First-principles data

Task: estimate the a collision-limit estimate on CCSD(T)//PBE0-D3(BJ) result for the gas-phase reaction Ga(allyl)3 → Ga(allyl)2 + allyl (remark: not checked against measurements; the program warned about an electronic state).
Answer: upper-bound log10 k(p→∞) at 200 °C, with k in s⁻¹ -8.3, upper-bound log10 k(p→∞) at 300 °C, with k in s⁻¹ -3.5 and upper-bound log10 k(p→∞) at 400 °C, with k in s⁻¹ -0.1

Q: What does B3LYP-D4/C-PCM give for the intermediate in the aqueous cleavage of the Ga-P bond of Ga(OH)2(H2O)-PH2 (a cluster model of GaP) by acid hydrolysis with H3O⁺ (1 further explicit water, etchant at 1 mol/L, hydrolysis; at this point: with the bond whole and no new group other than water on the metal)?
A: The distance between the central Ga and the leaving P is 2.409 Å.

Task: estimate the HSE06 (partly with r²SCAN force constants) + T-matrix and Boltzmann transport result for B-site P in c-BN (net charge +1, 1 unpaired e⁻, 1E20 defects/cc, free-carrier scattering omitted) (remark: the same calculation in r2SCAN missed its lab check on dopants that give free carriers; the defect's scattering is probably a little low; leaves out scattering by the defect's spin or reorientation).
Answer: κL (300 K, defect IFC perturbation only) 656 W/(m K)

Q: What does r²SCAN+rVV10//rev-vdW-DF2 give for HCl on Al/Ir-terminated IrAl(110) (remark: the same calculation in rev-vdW-DF2 missed its lab check)?
A: The adsorption energy E_ads (negative = bound) is -0.28 eV.

Q: What does ωB97M-V/SMD//B3LYP-D4 give for Si–H bond cleavage in the silicon cluster model SiH2(SiH3)-H by OH⁻ in aqueous solution (plus 3 explicit H2O, etchant conc. 1 M, proceeding associatively) (remark: this method missed its lab check; in ωB97M-V/SMD it lies below a neighboring minimum, so is no barrier from that side)?
A: The G(TS3, H transfer) − G(isolated reactants) at 25 °C is 51.9 kJ mol⁻¹.

Task: estimate the r2SCAN result for interstitial H in amorphous In-Ga oxide (In:Ga = 2:1) (charge -1, as a hydroxyl whose O is bonded to Ga at 1.90 Å, In at 2.20 Å, with the next O 1.59 Å from H) (remark: a learned potential made the glass; this method's wavenumbers just missed their lab check).
Answer: O-H stretching frequency in the harmonic approximation 2937 cm⁻¹, d_O-H 1.003 Å and net atomic charge of H from Bader analysis 0.62 e

Task: estimate the r²SCAN+rVV10 result for HCl adsorbed on the clean Cu(111) surface (coverage 1.14 × 10¹⁴ cm⁻², molecular state).
Answer: distortion energy of the surface on adsorption 0.01 eV, deformation energy of the adsorbate 0.00 eV, E_int between the deformed adsorbate and surface -0.26 eV, nonlocal dispersion contribution to the adsorption energy -0.14 eV, ΔZPE_ads 0.01 eV and top harmonic vibrational wavenumber of the adsorbate 2756 cm⁻¹

Task: estimate the rev-vdW-DF2 result for AlCl2F on Al/Co-terminated CoAl(110) (remark: this method missed its lab check on binding energies; some starts fell apart, so it may be short-lived).
Answer: harmonic-oscillator adsorption free energy at 10 Pa, 200 °C -0.72 eV, harmonic-oscillator adsorption free energy at 10 Pa, 300 °C -0.46 eV and harmonic-oscillator adsorption free energy at 10 Pa, 400 °C -0.20 eV